First-principles data

Task: estimate the r2SCAN result for Nb3 S4 (P63/m).
Answer: bulk modulus K 94 GPa

Q: What does r²SCAN+rVV10 give for Na2 Pt1 Te2 (Cmc21)?
A: The bulk modulus K is 31 GPa.

Q: What does r²SCAN+U give for bonaccordite (Ni2FeO2(BO3))?
A: The bulk modulus K is 191 GPa.

Task: estimate the r²SCAN+rVV10 result for Ag1 Nb1 Rb2 Se4 (Fddd).
Answer: bulk modulus K 20 GPa

Q: What does r2SCAN give for Cu3 Mn3 S8 (R-3m)?
A: The bulk modulus K is 86 GPa.

Q: What does r2SCAN give for Ti5Te8 (C2/m)?
A: The bulk modulus K is 47 GPa.

Task: estimate the r2SCAN result for Ge6 Mn6 Zr1 (P6/mmm).
Answer: bulk modulus K 145 GPa

Q: What does r2SCAN give for Er2CoRu3Ge4 (P-4m2)?
A: The bulk modulus K is 147 GPa.